[r²SCAN+rVV10] freestanding Hf₀.₅Zr₀.₅O₂ membrane with (112) faces and 7 cation layers, derived from the tetragonal P42/nmc polymorph, indexed on a 3.6 × 3.6 × 5.2 Å cell, Hf and Zr in alternate planes, bare (remark: the same calculation in HSE06 missed its lab check; it may have no barrier to the lower form; only metastable; the k-mesh can miss a band edge): E_vac − E_VBM(bulk) on the side with the higher vacuum level = 7.24 eV, ionization energy from the bulk VBM at the surface with the lower vacuum level = 7.11 eV
[r²SCAN+rVV10] substrate-free HfO₂ film with a thickness of 5 cation layers, cut parallel to the (111) plane of the polar Pca21 crystal, polar axis c, with 4 × (O replaced by 2 F) on each face per 45 Å² cell (remark: not checked against measurements; the k-mesh can miss a band edge): ionization potential of the negatively polarized surface = 8.70 eV, EA of the negatively polarized surface = 4.52 eV